First-principles data

a-Al2O3 (7.2 OH/nm²), Si atom (bonded to 2 H and I, and to O of the surface) of intact adsorbed SiH2I2, coverage 0.90 per nm² by PBEsol ΔSCF on r²SCAN+rVV10 geometries (remark: not checked against measurements; one small patch, and a learned potential made the glass; the surface is metastable, as it has a lower form; partly dissociated, with a bond stretched by over 18%; a bond of the surface opens) → ΔBE(Si 2p3/2) vs. Si bonded to 2 H and 2 I in SiH2I2(g) -0.94 eV
α-cristobalite SiO2(101) surface with 4.9 single silanol groups per nm², Si atom (in C3H9NSi; bonded to N and C, and to O of the surface) of the adsorbed product of the step O-SiMe2(NMe2)* + H → O-SiMe(NMe2)* + CH4 (earlier: SiMe2(NMe2)2 binds at O-H and loses NMe2 as HNMe2), coverage 0.61 per nm² by r²SCAN ΔSCF on r²SCAN+rVV10 geometries (remark: not checked against measurements; the product may have lower forms) → XPS chemical shift of Si 2p3/2 relative to silicon bonded to 2 N and 2 C in gaseous BDMADMS 1.07 eV, initial-state part of the Si 2p3/2 shift (relative to Si bonded to 2 N and 2 C in gaseous SiMe2(NMe2)2) 1.72 eV, final-state (screening) part of the Si 2p3/2 shift (relative to Si bonded to 2 N and 2 C in gaseous SiMe2(NMe2)2) -0.65 eV
bare β-Si3N4(0001), Si atom (in C4H11NSi; bonded to 2 C and N, and to N of the surface) of reacted SiMe3(NMe2) (split into C4H11NSi (on N and Si), H (on N) and CH3 (on Si)), coverage 0.67 per nm² by HSE06 ΔSCF on r²SCAN+rVV10 geometries (remark: not checked against measurements; the surface is metastable, as it has a lower form; other products may be lower) → Si 2p3/2 core-level shift relative to Si bonded to N and 3 C in gas-phase SiMe3(NMe2) 1.97 eV
clean (110) surface of NiAl, Si atom (in Cl3Si; bonded to 3 Cl, and to Ni of the surface) of reacted SiCl4 (split into Cl3Si (on Al and Ni) and Cl (on Al and Ni)), coverage 1.08 per nm² by r²SCAN ΔSCF on r²SCAN+rVV10 geometries (remark: not checked against measurements; other products may be lower) → ΔBE(Si 2p3/2) vs. Si bonded to 4 Cl in gas-phase SiCl4, after adding the work function Φ of the adsorbate-free surface -3.75 eV, Si 2p3/2 binding-energy shift excluding final-state relaxation, with the pre-adsorption surface work function added (reference: Si bonded to 4 Cl in gas-phase SiCl4) -0.96 eV, core-hole screening part of ΔEB(Si 2p3/2) relative to Si coordinated by 4 Cl in SiCl4(g), with the adsorbate-free work function Φ added -2.79 eV
bare Ru(0001) slab, Si atom (in SiH; bonded to H, and to 3 Ru of the surface) of reacted SiH3 (split into SiH (on Ru) and 2 × H (on Ru)), coverage 0.99 per nm² by PBEsol ΔSCF on r²SCAN+rVV10 geometries (remark: not checked against measurements; other products may be lower) → ΔBE(Si 2p3/2) vs. Si bonded to 4 H in gas-phase SiH4, after adding the work function Φ of the adsorbate-free surface -2.92 eV
bare TiN(100), Si atom (bonded to 3 H and Si) of intact adsorbed Si2H6, coverage 0.86 per nm² by r²SCAN ΔSCF on r²SCAN+rVV10 geometries (remark: not checked against measurements) → Si 2p3/2 core-level shift relative to Si bonded to 3 H and one Si in gas-phase Si2H6 after adding the work function of the adsorbate-free surface -2.71 eV, silicon 2p3/2 binding energy shift excluding final-state relaxation (measured from Si with 3 H and one Si as bonded neighbours in Si2H6 vapour, aligned to the vacuum level by adding the adsorbate-free work function) -0.30 eV, ΔBE_final-state(Si 2p3/2) relative to Si bonded to 3 H and Si in Si2H6(g) after adding Φ of the adsorbate-free surface -2.41 eV
bare Ir(111), Si atom (in H3NSi3; bonded to H and N, and to 3 Ir of the surface) of reacted trisilylamine (split into H3NSi3 (on Ir) and 6 × H (on Ir)), coverage 0.98 per nm² by RPBE ΔSCF on r²SCAN+rVV10 geometries (remark: not checked against measurements; other products may be lower) → Si 2p3/2 core-electron binding energy shift (ΔCEBE) relative to Si attached to 3 H and N in an isolated SiH3(NSi2H6) molecule, once the adsorbate-free surface's work function is added -1.54 eV
bare Co(0001) slab, Si atom (in C6H15NSi; bonded to H and N, and to 3 Co of the surface) of reacted SiH3(NiPr2) (split into C6H15NSi (on Co) and 2 × H (on Co)), coverage 1.19 per nm² by RPBE ΔSCF on r²SCAN+rVV10 geometries (remark: not checked against measurements; other products may be lower) → Si 2p3/2 core-electron binding energy shift (ΔCEBE) relative to Si attached to 3 H and N in an isolated SiH3(NiPr2) molecule, once the adsorbate-free surface's work function is added -1.81 eV